When anti-K2NiF4-type Ca<sub>4</sub>Sb<sub>2</sub>O is calculated with G0W0@r2SCAN, the computed band gap by G0W0 is 2.13 eV. When rhombohedral CdCu<sub>4</sub>P<sub>10</sub> in R3m is calculated with r²SCAN, the volume is 18.6 Å³ per atom. When a Zn<sub>i</sub> center in tetragonal SnPbTe<sub>2</sub> in P4/mmm is calculated with r2SCAN+rVV10, against HSE06's band edges, the defect's donor level, below the conduction-band bottom is 0.04 eV and the defect's deepest level, from the nearer band edge is 0.04 eV. When Y8Cl in P-3m1 (no spin) is calculated with r²SCAN, the density is 4.37 g/cm³, the cohesive energy is 4.14 eV/atom and the states at Fermi level is 1.129 per eV per atom.